DFT results

Task: estimate the PBEsol on HSE06 geometries result for H_i-F_O in rock-salt magnesium oxide (charge +1, spin 1/2, about C3v symmetry, nucleus: Mg with 1 H at 1.90 Å and 5 O at 1.99 to 2.16 Å, 1.9 Å from the atom with the most spin, mean of 3 alike) (remark: this charge is never the stable one).
Answer: ²⁵Mg quadrupolar coupling constant CQ 4.03 MHz and site spin magnetisation (Voronoi-cell integration) 0.008 electrons